| formula | symmetry | system | experiment | functional | result |
|---|---|---|---|---|---|
| RbK3Se4 | C2, no. 5 | - | - | r2SCAN with spin-orbit coupling | VBM spin splitting (r2SCAN) 6 meV; Rashba parameter at the VBM (r2SCAN) 0.10 eV Å; r2SCAN share of the spin texture along one axis near the VBM 100 %; overall proportion of VBM spin polarization along one axis from r2SCAN 99 %; spin splitting at the bottom of the conduction band with the r2SCAN meta-GGA 0.000 meV |
| LiThCu2P2(01-12) | P-3m1, no. 164 | - | - | r2SCAN | E_surf 0.73 J m-2 |
| L10 FeNi | - | - | FeNi (tetrataenite, P4/mmm): density 8.275 g/cm³ (calculated from cell) | PBE | ρ 8.40 g/cm3; energy relative to the most stable decomposition products -7 meV/atom; energy of cohesion 4.90 eV per atom; density of states at the Fermi energy 0.62 per eV per atom |
| RhBe3 | Pm-3m, no. 221 | nonmagnetic calculation | - | PBE | average volume per atom 9.6 Å3/atom |
| InAlO3 | R3c, no. 161 | N dopant on an O site (N_O) | - | r2SCAN, against HSE06's band edges | donor level below the CBM 2.95 eV; dopant's acceptor transition level relative to the VBM 2.38 eV; deepest defect level measured from the nearest band edge 1.74 eV |
| Cu2O with Na impurities at 10^18.5 cm⁻³, grown at 900 °C under conditions corresponding to 1 on a scale from anion-poor (0) to anion-rich (1) | - | - | - | VASP (PBEsol with hybrid band edges) | acceptor depth 0.145 eV |
| CdP2O6 | I-4, no. 82 | - | - | LDA | total magnetic moment per atom 0.00 Bohr magnetons per atom |
| LaScCu4 | P6/mmm, no. 191 | - | - | r2SCAN | total magnetic moment per atom 0.00 Bohr magnetons per atom |
| GaSb with Be impurities at 10^18.4 cm⁻³, grown at 450 °C under conditions corresponding to 0.55 on a scale from anion-poor (0) to anion-rich (1) | - | - | - | Our DFT code (r2SCAN) | decimal logarithm of the hole number density per cubic centimetre 18.41; acceptor depth 0.00997 eV; supersaturation Δμ -0.529 eV |
| LiZrGa2 | P4/mmm, no. 123 | - | - | r2SCAN+rVV10 | calculated energy gap 0.00 eV |
| C11b Zr2Cu | - | - | - | r2SCAN | total magnetic moment per atom 0.00 Bohr magnetons per atom |
| BaZn4O5 | Cmmm | - | - | r2SCAN | total magnetic moment per atom 0.00 Bohr magnetons per atom |
| Cs2Sn2Se3 | I2_13, no. 199 | - | - | r2SCAN+rVV10 | total magnetic moment per atom 0.00 Bohr magnetons per atom |
| Td-NbIrTe4 | - | - | - | r2SCAN+rVV10 | average volume per atom 26.6 Å3/atom |
| TaOF2 | Cmmm, no. 65 | - | - | HSE06+D3 | formation enthalpy -2.82 eV per atom |
| BaGaGe | P6_3/mmc, no. 194 | - | - | r2SCAN+rVV10 | ρ 5.68 g/cm3; energy relative to the most stable decomposition products -6 meV/atom; energy of cohesion 3.77 eV per atom; density of states at the Fermi energy 0.41 per eV per atom |